| Formula | Space group | Functional | Modulus of rigidity [GPa] | E-modulus [GPa] |
|---|---|---|---|---|
| tetragonal Na₄Ag₂O | I4/mmm | DFT (r2SCAN) | 19 | 48 |